Computed values

Q: What does PBE+U+D3(BJ) give for AgAu₃O₂ (#166)?
A: The hole mass (harmonic mean over directions) is 0.344 m_e, the shear modulus (Hill average) is 8.36 GPa, the Young's modulus (Hill average) is 24.15 GPa, the elastic constant C11 is 89.14 GPa and the elastic constant C12 is 58.86 GPa.

Q: What does WC give for AgLuS2 (R-3m)?
A: The volume is 19.8 Å³ per atom.

Task: estimate the DFT-PBEsol result for AgZrS₂ (#160) (remark: doubtful: it includes the strain energy of another functional's geometry).
Answer: energy of formation -1.01 eV per atom

Q: What does DFT-PBE give for W₃Mo₂CrN₆ (#12) (ε_biax = -1.2% in the (001) plane)?
A: The longest distance from N to its first shell of neighbours is 2.238 Å and the strain normal to the (001) plane is 0.869 %.

Task: estimate the PBE+rVV10L result for Li₂MnCoP₂ (#115) (ε_biax = -1% in the (001) plane).
Answer: density of states within about 0.2 eV of the Fermi level 0.569 states/eV per atom, energy relative to the unstrained cell 1.659 meV/atom and mean in-plane stress, positive in tension -1.989 GPa

Task: estimate the MACE-MPA-0 (machine-learned potential) result for CrTi₆C₄Al (#187) (ε_biax = +1% in the (0001) plane).
Answer: volume 12.7 Å³ per atom

Task: estimate the DFT-PBEsol result for TiWRh3Co3 (P-4m2) (remark: doubtful: it includes the strain energy of another functional's geometry).
Answer: energy of formation -0.33 eV per atom

Q: What does WC give for In₂GaAs₃ (#119)?
A: The calculated band gap is 0.00 eV.